DFT results

Within DFT (r2SCAN), Pb at the Σ5 (210)[001] symmetric tilt grain boundary in fcc Al (substituting on the most open Al site, one solute atom per 0.89 nm²) (remark: this method missed its lab check) is found to have a segregation energy from a substitutional site in bulk Al (negative if bound) of -1.27 eV.